Simulation summary

Calculations on In-site Ag in zincblende InSb (F-43m) with r²SCAN+rVV10 (remark: the spin is unsure) yield a number of unpaired electrons in the 0 charge state of 0.0, a number of unpaired electrons in the -1 charge state of 1, a number of unpaired electrons in the -2 charge state of 0.0 and an Ag site-projected magnetic moment inside the PAW augmentation sphere, defect charge -1 of 0.05 Bohr magnetons.
Calculations on the etch step F2(g) → F (on a further H) + F (on a further Si), with the surface's Si-H parted, which frees HF (the first reaction of F2 near the Si-H end group's bond of (*Si)(*SiH)2SiH) on Si(110) with a single hydrogen atom chemisorbed on each first-layer silicon atom (computational cell spanning 1.25 nm² in the surface plane) with RPBE//r²SCAN+rVV10 (remark: not checked against measurements) yield a product energy relative to the separated reactants of -6.34 eV.
Calculations on the reaction Zr-O + HBr → Zr-Br + H-O of one molecule with one Zr-O bond in amorphous ZrO2 (at one 2.18 Å bond picked as typical, with the attacked Zr bonded to 7 O, and the leaving O to 3 Zr at angles of 102° and 103° to the bond, with the molecule beside it, before it reacts) with r²SCAN+rVV10 (remark: a learned potential made the glass; other bonds change too) yield a net atomic charge on the attacked Zr (Bader) of 2.64 e, a partial charge (Bader) on the leaving O of -1.29 e, a Bader charge on the Br atom of the molecule of -0.11 e and a QTAIM charge of the transferred H atom of 0.02 e.
Calculations on OH⁻-induced splitting of the W–N bond in the oxidized tungsten nitride surface model WO2(OH)-NHWO2OH under aqueous conditions (reactants plus 3 explicit H2O, etchant conc. 1 M, hydrolysis route) with PBE0-D3(BJ)/SMD//B3LYP-D4 (remark: this method missed its lab check; the metal has fewer neighbors than in many solids, so may react far more easily than its film; the metal may hold too few waters; ωB97M-V's barriers on metals are below measured ones; forms with a further bridge, which can be much lower, were left out) yield an activation free energy at 25 °C (largest rise from the reactants or any earlier minimum) of 8.3 kJ mol⁻¹ and a log10 of the Eyring rate constant per bond (s⁻¹) at 25 °C and 1 M etchant of 11.3.
With r²SCAN+rVV10, we obtain for the etch step (*N)3Si(NH2) + HCl(g) → (*N)2SiCl(NH2) + *NH (HCl breaking the Si-N back bond) on amorphous Si3N4 with 4.3 NH2 and 4.3 NH per nm² (initial Si site coordination: 4 N at 1.73/1.73/1.79/1.79 Å, A_cell = 1.16 nm²) (remark: its edge-sharing tetrahedra may be unusually reactive; one patch of a glass that a learned potential made; one site of one small amorphous model; the surface is metastable, as it has a lower form) a zero-point contribution to the reaction energy, referenced to the separated reactants and taken to the product of 0.16 eV.
Calculations on the 180° domain wall on (21-30) in wurtzite CuBr (an IDB* with a kink every 2½ cells, whose step moves those kinks) with r²SCAN+rVV10 (remark: not checked against measurements; the cell's two walls may interact; the functionals may have ended in unlike forms of the wall) yield a domain wall energy of -15.6 mJ/m².
Calculations on a Ga atom (bonded to 5 O; 3.37 Å from the defect) at an O vacancy holding one H (charge -1; as H on metal; the missing O was bonded to 1 In and 2 Ga; nearest metals In at 1.8 Å, Ga at 1.8 Å, Ga at 2.4 Å, Ga at 3.2 Å and Ga at 3.3 Å) in amorphous mixed oxide of indium, gallium and zinc in the atomic proportions 1:4:1 with HSE06 on r²SCAN geometries (remark: such values missed their lab check; a learned potential made the glass; metals trap two of the electrons, and in HSE06 such forms are almost never as stable as charge +1; the sign means little, as η is near 1) yield a C_Q (e²qQ/h) of ⁷¹Ga of 19.0 MHz.
With DLPNO-CCSD(T)/CBS//B3LYP-D4 plus ωB97M-V/SMD solvation, we obtain for the aqueous cleavage of the Si-N bond of Si(NH2)2(OH)-NHSiH3 (a cluster model of silicon nitride) by water (1 further explicit water, in pure water, associative path) (remark: this method missed its lab check; the change with temperature is unreliable; ωB97M-V's Si-N barriers are far below those from measured etch rates) a log10(k_Eyring/s⁻¹) per bond at 80 °C in pure water of -0.8 and a log10(k_Eyring/s⁻¹) per bond at 160 °C in pure water of 0.2.